Simulation summary

## AuSO4 [P-1]
r2SCAN+rVV10 results
elastic constant C$_{45}$: -5.9 GPa
elastic constant C$_{46}$: 4.4 GPa
elastic constant C$_{56}$: 8.5 GPa

## BaAlSiF [P4/nmm]
r2SCAN results
elastic constant C$_{11}$: 101 GPa
elastic constant C$_{12}$: 33.7 GPa
elastic constant C$_{13}$: 38.9 GPa
elastic constant C$_{33}$: 74.1 GPa
elastic constant C$_{44}$: 35.4 GPa
elastic constant C$_{66}$: 32.4 GPa

## triclinic AsCu$_{2}$FeO$_{6}$ [P1]
r2SCAN+U results
elastic constant C$_{11}$: 338 GPa
elastic constant C$_{12}$: 153 GPa
elastic constant C$_{13}$: 121 GPa
elastic constant C$_{22}$: 299 GPa
elastic constant C$_{23}$: 123 GPa
elastic constant C$_{33}$: 280 GPa

## monoclinic Mg-Al compound Mg$_{18}$Al$_{11}$ [Cm]
r2SCAN results
elastic constant C$_{11}$: 101 GPa
elastic constant C$_{12}$: 26.9 GPa
elastic constant C$_{13}$: 29.2 GPa
elastic constant C$_{22}$: 85.5 GPa
elastic constant C$_{23}$: 46.4 GPa
elastic constant C$_{33}$: 82.6 GPa

## triclinic C$_{20}$H$_{22}$CdN$_{8}$O$_{6}$ [P$\bar{1}$]
r2SCAN+rVV10 results
elastic constant C$_{45}$: 0.0 GPa
elastic constant C$_{46}$: -1.9 GPa
elastic constant C$_{56}$: -0.7 GPa

## trigonal MoO$_{6}$SbSr [P$\bar{3}$1c]
r2SCAN+U results
elastic constant C$_{11}$: 227 GPa
elastic constant C$_{12}$: 126 GPa
elastic constant C$_{13}$: 49.8 GPa
elastic constant C$_{33}$: 95.4 GPa
elastic constant C$_{44}$: 34.6 GPa
elastic constant C$_{15}$: 16.3 GPa

## triclinic ordered SnSe$_{1.5}$S$_{0.5}$ [P$\bar{1}$]
r2SCAN+rVV10 results
elastic constant C$_{44}$: 37.5 GPa
elastic constant C$_{55}$: 14.8 GPa
elastic constant C$_{66}$: 13.1 GPa
elastic constant C$_{14}$: 0.1 GPa
elastic constant C$_{15}$: 2.0 GPa
elastic constant C$_{16}$: -0.3 GPa

## tetragonal Al$_{2}$CO [I$\bar{4}$2d]
r2SCAN results
elastic constant C$_{11}$: 213 GPa
elastic constant C$_{12}$: 151 GPa
elastic constant C$_{13}$: 123 GPa
elastic constant C$_{33}$: 282 GPa
elastic constant C$_{44}$: 134 GPa
elastic constant C$_{66}$: 149 GPa